First-principles data

Q: What does ωB97X-D3(BJ) give for gaseous GeH(NH2)3⁺ (doublet, cation of: triaminogermane)?
A: The Ge-H distance (center to ligand) is 1.510 Å, the shortest Ge-N distance (center to ligand) is 1.763 Å, the longest Ge-N distance (center to ligand) is 1.865 Å, the smallest H-Ge-N angle is 112 degrees, the largest H-Ge-N angle is 118 degrees and the smallest N-Ge-N angle is 85 degrees.

Task: estimate the B3LYP-D4/C-PCM result for the third transition state in the aqueous cleavage of the Ge-H bond of GeH3-H by OH⁻ (3 further explicit waters, etchant at 1 mol/L, associative path; at this point: H transfer).
Answer: Ge-H distance (bond to the leaving group) 3.404 Å and magnitude of the imaginary frequency 944 cm-1

Task: estimate the B3LYP-D4/C-PCM result for the first transition state in the aqueous cleavage of the Ge-H bond of Ge(OH)3-H by OH⁻ (3 further explicit waters, etchant at 1 mol/L, associative path; at this point: Ge-O forms and H transfer).
Answer: Ge-H distance (bond to the leaving group) 1.530 Å, magnitude of the imaginary frequency 592 cm-1, Ge-O distance (forming bond) 2.254 Å and angle between the forming bond and the bond to the leaving group 83 degrees

Q: What does B3LYP-D4/C-PCM give for the transition state in the aqueous cleavage of the Ge-H bond of GeH2(GeH3)-H (a cluster model of germanium) by HF2⁻ (3 further explicit waters, etchant at 1 mol/L, direct path with no adduct; at this point: Ge-F forms, Ge-H breaks and H transfer)?
A: The Ge-H distance (bond to the leaving group) is 1.944 Å, the magnitude of the imaginary frequency is 548 cm-1, the Ge-F distance (forming bond) is 1.974 Å and the angle between the forming bond and the bond to the leaving group is 176 degrees.

Task: estimate the ωB97X-D3(BJ) result for the gas-phase protolysis GeH4 + HCl → GeH3Cl + H2.
Answer: Ge-H distance (reacting bond in the first reactant) 1.53 Å, Ge-H Mayer bond order (reacting bond in the first reactant) 0.96, Hirshfeld charge on the Ge in the first reactant 0.24 e, H-Cl distance (reacting bond in the second reactant) 1.28 Å and H-Cl Mayer bond order (reacting bond in the second reactant) 0.99

Q: What does B3LYP-D4/C-PCM give for the intermediate in the aqueous cleavage of the Ge-H bond of GeH(GeH3)F-H (a cluster model of germanium) by water (3 further explicit waters, in pure water, associative path; at this point: adduct)?
A: The Ge-H distance (bond to the leaving group) is 1.531 Å, the Ge-O distance (new bond) is 2.431 Å and the angle between the new bond and the bond to the leaving group is 79 degrees.

Q: What does PBE0-D3(BJ) give for gaseous GeHF3?
A: The Ge-H distance (centre to ligand) is 1.507 Å, the Ge-F distance (centre to ligand) is 1.702 Å, the intrinsic atomic orbital charge on the central Ge is 1.69 e and the Bader charge on the central Ge is 2.37 e.

Task: estimate the B3LYP-D4/C-PCM result for the second transition state in the aqueous oxidation of the Ge-H bond of GeH(GeH3)F-H (a cluster model of germanium) by HO2⁻ (3 further explicit waters, etchant at 1 mol/L, multistep oxidation; at this point: H-O forms, Ge-H breaks and O-O breaks).
Answer: Ge-H distance (bond to the leaving group) 1.701 Å and magnitude of the imaginary frequency 823 cm-1

Q: What does B3LYP-D4/C-PCM give for the second transition state in the aqueous oxidation of the Ge-H bond of GeH(SiH3)F-H (a cluster model of SiGe) by H2O2 (3 further explicit waters, etchant at 1 mol/L, multistep oxidation; at this point: H-O forms, Ge-H breaks and O-O breaks)?
A: The Ge-H distance (bond to the leaving group) is 1.622 Å and the magnitude of the imaginary frequency is 748 cm-1.

Q: What does ωB97X-D3(BJ) give for gaseous GeH2(CO)⁻ (doublet, anion of: carbonyldihydridogermanium)?
A: The Ge-H distance (center to ligand) is 1.594 Å, the Ge-C distance is 2.105 Å, the C-Ge-H angle is 94 degrees and the H-Ge-H angle is 95 degrees.

Task: estimate the B3LYP-D4/C-PCM result for the intermediate in the aqueous cleavage of the Ge-H bond of GeH(GeH3)2-H (a cluster model of germanium) by OH⁻ (3 further explicit waters, etchant at 1 mol/L, direct path with no adduct; at this point: with the bond broken and a new group on the center).
Answer: Ge-H distance (bond to the leaving group) 3.578 Å, Ge-O distance (new bond) 1.831 Å and angle between the new bond and the bond to the leaving group 40 degrees

Q: What does PBE0-D3(BJ) give for gaseous GeH2(NCMe) (NCMe: acetonitrile)?
A: The Ge-H distance (centre to ligand) is 1.586 Å, the Ge-N distance (centre to ligand) is 2.085 Å, the intrinsic atomic orbital charge on the central Ge is 0.02 e and the Bader charge on the central Ge is 0.81 e.

Q: What does B3LYP-D4/C-PCM give for the transition state in the aqueous cleavage of the Ge-H bond of GeH(GeH3)(OH)-H (a cluster model of germanium) by HF2⁻ (3 further explicit waters, etchant at 1 mol/L, direct path with no adduct; at this point: Ge-F forms, Ge-H breaks and H transfer)?
A: The Ge-H distance (bond to the leaving group) is 1.931 Å, the magnitude of the imaginary frequency is 498 cm-1, the Ge-F distance (forming bond) is 1.956 Å and the angle between the forming bond and the bond to the leaving group is 177 degrees.

Q: What does B3LYP-D4/C-PCM give for the fourth intermediate in the aqueous oxidation of the Ge-H bond of GeF3-H by HO2⁻ (3 further explicit waters, etchant at 1 mol/L, multistep oxidation; at this point: adduct)?
A: The Ge-H distance (bond to the leaving group) is 1.547 Å.

Q: What does B3LYP-D4/C-PCM give for the transition state in the aqueous oxidation of the Ge-H bond of GeH(SiH3)2-H (a cluster model of SiGe) by H2O2 (3 further explicit waters, etchant at 1 mol/L, one-step oxidation; at this point: Ge-O forms, H-O forms, Ge-H breaks, O-O breaks and 4 H transfers)?
A: The Ge-H distance (bond to the leaving group) is 1.677 Å, the magnitude of the imaginary frequency is 856 cm-1, the Ge-O distance (forming bond) is 2.941 Å and the angle between the forming bond and the bond to the leaving group is 9 degrees.

Task: estimate the ωB97X-D3(BJ) result for gaseous GeH2(NH2)⁺ (singlet, cation of: amidodihydridogermanium).
Answer: Ge-H distance (center to ligand) 1.511 Å, Ge-N distance 1.731 Å, H-Ge-H angle 126 degrees and H-Ge-N angle 117 degrees

Q: What does ωB97X-D3(BJ) give for gaseous Ge2H6 (name: digermane)?
A: The Ge-H distance (center to ligand) is 1.534 Å, the Ge-Ge distance is 2.403 Å, the Ge-Ge-H angle (at the central atom) is 110 degrees and the H-Ge-H angle (at the central atom) is 109 degrees.

Q: What does ωB97X-D3(BJ) give for gaseous GeH3I (name: iodogermane)?
A: The Ge-H distance (center to ligand) is 1.528 Å, the Ge-I distance is 2.490 Å, the H-Ge-H angle is 111 degrees and the H-Ge-I angle is 108 degrees.

Task: estimate the ωB97X-D3(BJ) result for gaseous GeH(GeH3)⁻ (doublet, anion of: (germyl)hydridogermanium).
Answer: Ge-H distance (center to ligand) 1.609 Å, Ge-Ge distance 2.461 Å and Ge-Ge-H angle (at the central atom) 90 degrees

Task: estimate the ωB97X-D3(BJ) result for gaseous GeH2(OMe2) (name: (dimethyl ether)dihydridogermanium).
Answer: Ge-H distance (center to ligand) 1.598 Å, Ge-O distance 2.161 Å, H-Ge-H angle 92 degrees and H-Ge-O angle 87 degrees

Task: estimate the B3LYP-D4/C-PCM result for the third intermediate in the aqueous oxidation of the Ge-H bond of GeF3-H by HO2⁻ (3 further explicit waters, etchant at 1 mol/L, multistep oxidation; at this point: adduct).
Answer: Ge-H distance (bond to the leaving group) 1.539 Å

Q: What does B3LYP-D4/C-PCM give for the second transition state in the aqueous cleavage of the Ge-H bond of Ge(GeH3)2F-H (a cluster model of germanium) by HF2⁻ (3 further explicit waters, etchant at 1 mol/L, associative path; at this point: Ge-H breaks and H transfer)?
A: The Ge-H distance (bond to the leaving group) is 1.948 Å and the magnitude of the imaginary frequency is 509 cm-1.

Task: estimate the B3LYP-D4/C-PCM result for the transition state in the aqueous cleavage of the Ge-H bond of GeH2(SiH3)-H (a cluster model of SiGe) by HF2⁻ (3 further explicit waters, etchant at 1 mol/L, direct path with no adduct; at this point: Ge-F forms, Ge-H breaks and H transfer).
Answer: Ge-H distance (bond to the leaving group) 1.918 Å, magnitude of the imaginary frequency 459 cm-1, Ge-F distance (forming bond) 1.977 Å and angle between the forming bond and the bond to the leaving group 177 degrees

Task: estimate the B3LYP-D4/C-PCM result for the transition state in the aqueous cleavage of the Ge-H bond of GeH(GeH3)2-H (a cluster model of germanium) by HF2⁻ (no further explicit waters, etchant at 1 mol/L, direct path with no adduct; at this point: Ge-F forms, Ge-H breaks and H transfer).
Answer: Ge-H distance (bond to the leaving group) 2.024 Å, magnitude of the imaginary frequency 492 cm-1, Ge-F distance (forming bond) 1.922 Å and angle between the forming bond and the bond to the leaving group 176 degrees

Q: What does B3LYP-D4/C-PCM give for the first transition state in the aqueous cleavage of the Ge-H bond of Ge(SiH3)F2-H (a cluster model of SiGe) by water (3 further explicit waters, in pure water, associative path; at this point: Ge-O forms and H transfer)?
A: The Ge-H distance (bond to the leaving group) is 1.551 Å, the magnitude of the imaginary frequency is 101 cm-1, the Ge-O distance (forming bond) is 2.213 Å and the angle between the forming bond and the bond to the leaving group is 151 degrees.

Q: What does PBE0-D3(BJ) give for gaseous GeH2(C2H4)?
A: The Ge-H distance (centre to ligand) is 1.561 Å, the shortest Ge-C distance (centre to ligand) is 2.136 Å, the longest Ge-C distance (centre to ligand) is 2.377 Å, the intrinsic atomic orbital charge on the central Ge is 0.14 e and the Bader charge on the central Ge is 0.81 e.

Q: What does B3LYP-D4/C-PCM give for the intermediate in the aqueous cleavage of the Ge-H bond of Ge(GeH3)2F-H (a cluster model of germanium) by water (3 further explicit waters, in pure water, associative path; at this point: adduct)?
A: The Ge-H distance (bond to the leaving group) is 1.536 Å, the Ge-O distance (new bond) is 2.523 Å and the angle between the new bond and the bond to the leaving group is 77 degrees.

Q: What does B3LYP-D4/C-PCM give for the first intermediate in the aqueous cleavage of the Ge-H bond of Ge(GeH3)2F-H (a cluster model of germanium) by OH⁻ (3 further explicit waters, etchant at 1 mol/L, associative path; at this point: adduct)?
A: The Ge-H distance (bond to the leaving group) is 1.536 Å, the Ge-O distance (new bond) is 1.938 Å and the angle between the new bond and the bond to the leaving group is 92 degrees.

Task: estimate the PBE0-D3(BJ) result for gaseous GeH2.
Answer: Ge-H distance (centre to ligand) 1.589 Å, intrinsic atomic orbital charge on the central Ge 0.20 e and Bader charge on the central Ge 0.81 e

Task: estimate the B3LYP-D4/C-PCM result for the transition state in the aqueous cleavage of the Ge-H bond of GeH2(GeH3)-H (a cluster model of germanium) by F⁻ (3 further explicit waters, etchant at 1 mol/L, direct path with no adduct; at this point: Ge-F forms, Ge-H breaks and H transfer).
Answer: Ge-H distance (bond to the leaving group) 2.088 Å, magnitude of the imaginary frequency 585 cm-1, Ge-F distance (forming bond) 1.894 Å and angle between the forming bond and the bond to the leaving group 176 degrees

Q: What does ωB97X-D3(BJ) give for gaseous GeH2(SMe2)⁺ (doublet, cation of: (dimethyl sulfide)dihydridogermanium)?
A: The Ge-H distance (center to ligand) is 1.533 Å, the Ge-S distance is 2.307 Å, the H-Ge-H angle is 117 degrees and the H-Ge-S angle is 102 degrees.

Task: estimate the B3LYP-D4/C-PCM result for the second transition state in the aqueous cleavage of the Ge-H bond of GeH(GeH3)F-H (a cluster model of germanium) by water (3 further explicit waters, in pure water, associative path; at this point: Ge-H breaks and 4 H transfers).
Answer: Ge-H distance (bond to the leaving group) 1.812 Å and magnitude of the imaginary frequency 1026 cm-1